DFT results

Within r2SCAN+D4, a sheet of InSe is found to have an E_vac − E_VBM of 6.2 eV.

Within SCAN, a 2D form of ScGe₂SbS₅ (+0.5% biaxial strain in its plane) (remark: doubtful) is found to have an E_vac − E_VBM of 6.7 eV.

A 2D form of ScSbSe₂Te (+0.5% biaxial strain in its plane) was studied in HSE (remark: doubtful), where its E_vac − E_VBM equals 5.0 eV.

Within GGA-PBE, a 2D form of Sn₃ZnO₄ (remark: doubtful) is found to have an E_vac − E_VBM of 5.3 eV.

Within HSE, a 2D form of W₂S₃Se (-0.5% uniaxial strain in its plane, at right angles to a shortest lattice vector) (remark: doubtful) is found to have an E_vac − E_VBM of 5.7 eV.

Within HSE06@PBE, a sheet of GaS is found to have an E_vac − E_VBM of 6.5 eV.

Within DFT-LDA, a 2D form of Sb₂Te₃ (antimony tritelluride) is found to have an E_vac − E_VBM of 5.1 eV.

A 2D form of BiVBr₆ (+1% uniaxial strain along a shortest lattice vector) was studied in GGA-PBE, where its E_vac − E_VBM equals 5.8 eV.

Within HSE06@PBE, a 2D form of InTe (indium(II) telluride) is found to have an E_vac − E_VBM of 5.8 eV.

Within GGA-PBEsol, a 2D form of ZrSSe is found to have an E_vac − E_VBM of 5.8 eV.

A 2D form of InS (indium(II) sulfide) (-1% biaxial strain in its plane) was studied in r²SCAN, where its E_vac − E_VBM equals 6.0 eV.

Within DFT-LDA, a 2D form of Ga₄N₃Cl₃ (+1% uniaxial strain along a shortest lattice vector) (remark: doubtful) is found to have an E_vac − E_VBM of 6.8 eV.

Within LAK, a 2D form of Mo₂SSe₃ (+3% uniaxial strain along a shortest lattice vector, other dimensions held) (remark: doubtful) is found to have an E_vac − E_VBM of 5.5 eV.

Within GGA-PBE, a 2D form of ZrSn₂S₆ (on the lattice of TiSn2S6) is found to have an E_vac − E_VBM of 6.5 eV.

A 2D form of Sb₄S₃SeTe₂ was studied in HSE (remark: doubtful), where its E_vac − E_VBM equals 5.4 eV.

Within LAK, a 2D form of WSSe (+3.2% biaxial strain in its plane) (remark: doubtful) is found to have an E_vac − E_VBM of 5.1 eV.